DFT results

At the DFT (PBEsol) level, La3Si4Y in Amm2, no. 38 shows a speed of sound (longitudinal, polycrystalline) of 5.180 km s⁻¹, a polycrystalline shear wave velocity of 3.084 km s⁻¹ and a Θ_D (elastic) of 352.9 K.

According to WC, the (101) surface of Al2Ca3O6 in I4/mmm, no. 139 (3.6 Å thick) has a calculated E_gap of 3.41 eV.

At the DFT (PBEsol) level, an O substitutional on F (O_F) in elpasolite-type F6FeK2Li (1-in-24 replacement) shows a substitution energy of 2.18 eV.

According to HSE12s, Hf3Se6Te2Ti in P2/m, no. 10 has a near-Fermi-level density of states (DOS, window half-width ≈ 0.4 eV) of 0.144 states/eV per atom.

According to EAM (force field), the (100) surface of Co3Ta in I4/mmm, no. 139 (9.0 Å thick) has a surface energy of 2.20 J m-2.

At the DFT (PBEsol) level, a neutral Mo-on-Ge antisite (site 3 of 3) in Mo4Ge3Si5 in P4mm (48-atom cell) shows a near-Fermi-level density of states (DOS, window half-width ≈ 0.4 eV) of 0.256 states/eV per atom.

According to OFR2, a neutral Zn-on-Pt antisite (Zn_Pt) in CuPt2Zn in P4/mmm, no. 123 (32 atoms/cell) has a near-Fermi-level density of states (DOS, window half-width ≈ 0.4 eV) of 0.446 states/eV per atom.

According to HSE06 hybrid DFT, the (010) surface of CaCuIn2 in Cmcm, no. 63 (16.0 Å thick) has a workfunction of 3.02 eV.

According to HISS, the (010) surface of HgI2Pb2S2 in C2/m, no. 12 (4.4 Å thick) has a calculated E_gap of 3.43 eV.

At the DFT (PBEsol) level, a Sb substitutional on Sn (Sb_Sn) (site 3 of 3) in Mn6ScSn6 in P6/mmm, no. 191 (1-in-18 replacement) shows a lattice constant a of 5.323 angstrom, a lattice parameter c of 8.804 angstrom, a doped-site bond distance d_avg, averaged over the 14 nearest neighbours of 3.073 angstrom and an atomic volume change ΔΩ/Ω_0 of -0.061 %.

At the HSE06 hybrid DFT level, the (001) surface of Mg3MoN3 in Cmcm (8.9 Å film) shows a calculated E_gap of 0.00 eV.

At the DFT (PBEsol) level, the (10-10) surface of Zr3Mn3Ge2Si in P-62m (17.0 Å film) shows a workfunction of 3.64 eV.

At the r2SCAN+rVV10 level, a Cr substitutional on Cu (Cr_Cu) in CuO in P4_2/mmc, no. 131 (1-in-16 replacement) shows a near-Fermi-level density of states (DOS, window half-width ≈ 0.4 eV) of 0.180 states/eV per atom, a spin polarisation near the Fermi level of 7.71 %, a M_tot per cell of 2.989 Bohr magnetons and a maximum spin magnetic moment on a single atom of 2.868 Bohr magnetons.

According to PET-MAD-S 1.6 (machine-learned potential), F6FrNb in R-3, no. 148 has an E_f of -3.41 eV per atom.

At the DFT (PBEsol) level, Al4CoCu4NiPt2Ta4 in I-42m, no. 121 shows an E_f of -0.35 eV per atom.

According to r2SCAN meta-GGA, the (10-11) surface of Co6Nb5Ta2 in R-3m, no. 166 (12.6 Å thick) has a surface energy of 3.05 J m-2.